Computed values

Compound	Space group	Theory	Modulus of rigidity (G) [GPa]	Modulus of elasticity in tension [GPa]
Nb5Fe3	Im-3m	PBEsol	72	194
Fe₂Rh₃Al₅	P4/mmm	r²SCAN	92	233
Mn2Si3O8	P2221	r²SCAN	30	75
CdZnSnBiSbTe	P3m1	r2SCAN+rVV10	17	45
L12 FeNi3	Pm-3m	r²SCAN	105	270
RbBi₂VO₆	Cc	r2SCAN+rVV10	24	61
Li₉Ca₂MgOF₁₃	I4/mmm	r²SCAN	52	128
Be₅BO₅N	P3m1	r²SCAN	192	458
Fe₃AlO₆	R3	r²SCAN	100	261
ZnSiO₃	P6₃/mmc	r²SCAN	73	196
SrNiIrO6	P312	r2SCAN+U	48	126
Hf5Mo2Co8Al5	I4/mmm	r²SCAN	93	235
ZnMnO₂	I4̄2m	r2SCAN+U	32	88
Co₇Ge	Im3̄m	r²SCAN	91.1	236
BeAl₂VO₆	P2₁/c	r2SCAN+U	143	357
MnPdAs	Pnma	r²SCAN	25	69
FeCo₃BeB	C2	r²SCAN	135	336
Cu₅Al₃F₂₄	P2/m	r2SCAN+U	48	118
CoPtSi	Pnma	r²SCAN	74	198
CuBeO₂	P4₂/mmc	r2SCAN+U+rVV10	66	178
chalcopyrite MgSiAs₂	-	r2SCAN+rVV10	32	82
Co₃Si	Cmcm	r²SCAN	111	286
CaCu₃Tc₄O₁₂	Im3̄	r2SCAN+U	98	258
Ca₈La₁₂Fe₈AgC₁₂Sb₇	Fm3̄m	r²SCAN	41	101
CoNiSi4	R-3m	r²SCAN	88	228
NaMgTiTaO6	R3	PBEsol	78	200
V₁₄Mo₃₁N₄₈	P3̄1m	r²SCAN	247.8	601
orthorhombic SrRhO₃	-	PBEsol	37	97
Ta₄Nb₂Mn₇	R3̄m	r²SCAN	98	236
Tl₅Te₂I	I4/mcm	r2SCAN+rVV10	13	32
LiNbMoB₆	R3m	r²SCAN	242	555
BaCuScS₃	Cmcm	r²SCAN	39	98